amorphous InZnO_x (In/Zn = 1/3), In atom (with a share of the trapped electrons; neighbours O at 2.14, 2.20, 2.20, 2.23 and 2.31 Å; nearest metal Zn at 3.02 Å; 4.45 Å from the defect) at interstitial H (charge -1; as a hydroxyl; nearest metals Zn at 2.3 Å, Zn at 2.4 Å, In at 2.7 Å, Zn at 2.7 Å and Zn at 2.8 Å)
functional: LAK ΔSCF on r2SCAN geometries
remark: not checked against measurements; a learned potential made the glass; it may ionize in a larger cell; metals trap two of the electrons, and in HSE06 such forms are almost never as stable as charge +1; without the cell's charged background, about 0.2 eV higher per unit of positive charge
core-electron binding energy shift ΔCEBE of In 3d from the In mean in the defect-free film: -0.20 eV

a-InGaZnO (In:Ga:Zn = 2:2:1), O atom (bonded to 3 In and 1 Ga; 3.79 Å from the defect) at interstitial H (charge -1; as H on metal; nearest metals Zn at 1.9 Å, In at 1.9 Å, In at 2.1 Å, In at 3.2 Å and In at 3.3 Å)
functional: LAK on r2SCAN geometries
remark: such values missed their lab check; a learned potential made the glass; usually not the lowest form at this charge
electric quadrupole coupling constant C_Q of the O-17 nucleus: -2.63 MHz

amorphous InZnO_x (In/Zn = 2/1), O atom (bonded to 3 In and 1 Zn at 1.91 to 2.31 Å), sample 2, generated by quenching, no defect introduced
functional: r²SCAN
remark: such values missed their lab check; a learned potential made the glass
electric quadrupole coupling constant C_Q of the O-17 nucleus: -1.59 MHz
EFG asymmetry parameter η: 0.56

AlN(10-10) with 1 ML NH<sub>2</sub> atop surface Al and 1 ML H atop surface N (one per site), gain peak (mostly the antisymmetric C-H stretch of CH3 bonded to N; the lower in wavenumber of 2 such) in the infrared difference spectrum (after less before, reacting groups only, field normal to the surface, 20 cm-1 line width) of the step N-H* + Hf(NMe2)4 → N-Hf(NMe2)3* + HNMe2, in-plane cell area of 0.9 nm²
functional: r2SCAN+rVV10
remark: not checked against measurements; noisy force constants; the product may have lower forms
increase in I<sub>IR</sub> per cell, reported as one line of the same peak amplitude: 110 km/mol